Ga2Al2As3Bi (Pm) (-1% uniaxial strain along [100]) was studied in GGA-PBE, where its unit-cell edge length a equals 7.171 Å, its b-axis lattice constant equals 4.196 Å, its c-axis length equals 7.259 Å, its ρ_calc equals 5.046 g/cc, its average distance from each atom to its closest neighbor equals 2.516 Å and its smallest first-neighbour distance of aluminum equals 2.463 Å.